We ran RPBE//r2SCAN+rVV10 on the reaction O-Hf(NMe2)3* + H2O → O-Hf(NMe2)2(OH)* + HNMe2 (co-reactant's ligand exchange; following O-H* + Hf(NMe2)4 → O-Hf(NMe2)3* + HNMe2; the grafted Hf is bonded to one O and one OH of the surface) on amorphous InGaZnO4 with a surface OH concentration of 6.9 per nm² (A = 1.16 nm² per surface cell) (remark: r2SCAN+rVV10 missed its lab check on barriers; a barrierless path may exist; a higher saddle may lie on the way; one patch of a glass that a learned potential made; other bonds change too; the saddle covers only a later part of the step) and found that its activation barrier relative to the start of the reaction pathway is -0.03 eV, its ΔE_TS with reactants at infinite separation as reference is -0.05 eV, its ΔE‡_rev (adsorbed products) is 0.77 eV and its overall activation energy, largest rise from any state to a later one, with desorption included is 0.67 eV.

When the etch step (*O)3SiF + HF(g) → (*O)2SiF2 + *OH (HF breaking the Si-O back bond, with a neighbouring group of the surface as the proton's relay) on amorphous SiO2 with a free OH density of 1.4 nm⁻² (1.45 nm² slab cell, reaction at the Si with starting bonds of 1.58 Å to F and 1.63, 1.63 and 1.65 Å to O, of which the 1.63 Å one is cleaved) is calculated with transition-state theory on RPBE//r2SCAN+rVV10 (remark: r2SCAN+rVV10 missed its lab check on barriers; one patch of a glass that a learned potential made; one site of one small amorphous model; other bonds change too; the surface is metastable, as it has a lower form), the log10 reaction rate (s⁻¹ per free site, from gas, 1 Torr, 25 °C) is -24.6, the log10 reaction rate (s⁻¹ per free site, from gas, 1 Torr, 250 °C) is -12.7, the log10 reaction rate (s⁻¹ per free site, from gas, 1 Torr, 600 °C) is -6.3 and the log base 10 of the per-second reaction rate constant of the adsorbed species at 25 °C is -17.0.